First-principles data

## Li4SnO4 [P-1]
PBEsol results
remark: doubtful
reciprocal of the direction-averaged inverse hole effective mass: 2.108 m_0